{"formula": "TiGe2O6", "sg": "C2", "xc": "HSE06", "remark": "doubtful: it includes the strain energy of another functional's geometry", "energy of mixing from GeO2 and TiO2 in the P3221 structure [meV/atom]": -3.980}